DFT results

When the etch step *OH + *OH → *O + H2O(g) (H2O forming from OH and a neighbouring OH; once the site has reacted with 2 HF) on bare monoclinic ZrO2(-111) (1.33 nm² cell) is calculated with r2SCAN+rVV10, the interatomic O-H distance in the activated complex (bond made by the reaction) is 1.18 Å, the O-H separation at the saddle point (bond broken in the reaction) is 1.31 Å, the O-Zr interatomic distance at the saddle point, shorter of two bonds the reaction breaks is 2.24 Å, the r‡(O-Zr), longer of two cleaved bonds is 2.69 Å and the minimum possible magnitude of the TS imaginary frequency is 1022 cm-1.